First-principles data

Calculations on Ge1 Hf2 in I4/mcm ((001) biaxial strain, ε = -2%) with LDA yield a density of states within about 0.2 eV of the Fermi level of 0.461 states/eV per atom. With PBE0+SOC, we obtain for Mg2Cd2ZnS5 in Cm a computed band gap of 3.7 eV.